Computed values

According to hybrid DFT (HSE06), interstitial O near the interface of SiO2 on Si(001) (0.4 Å into the Si from interface 1, bonded to 2 Si at charge +2, bonded to 2 Si at charge -2) (remark: one site in one model; its rebonding leaves an atom further out short of a bond; this method missed its lab check) has an a_iso (29Si, atom with the most spin, q = -1) of -293.8 MHz. At the r²SCAN on r²SCAN+rVV10 geometries level, a Cl atom (in ClMoO2; bonded to Mo) of the adsorbed product of the step MoO2Cl2 → MoO2Cl* + Cl* on clean InAs(110) slab (surface coverage 0.64 nm⁻²) (remark: the product may have lower forms) shows a Q_Bader of Cl (ground state) of -0.46 e. According to hybrid DFT (HSE06), Ge on Hf's site near the interface of monoclinic HfO2(001) on amorphous SiO2 (0.5 Å into monoclinic HfO2 from interface 2, site bonded to 7 O) (remark: one site in one model; a metastable level; includes a wider rearrangement of the stack; involves a charge at which the stack's own anions bond to each other; this method missed its lab check; includes rebonding) has a mass-weighted distortion ΔQ (+2/+1) of 12.5 amu^½ Å. At the DFT (PBEsol) level, Co (space group P63/mmc) (under a constant hydrostatic tension of 2 GPa, in tension along [0001], other stresses relaxed, stress and strain counted from the hydrostatic state) (remark: not checked against measurements; in PBEsol an instability sets in before the peak) shows a theoretical tensile strength, taken at the first true-stress peak of 38.9 GPa and a nominal tensile strain at the stress maximum of 25 %.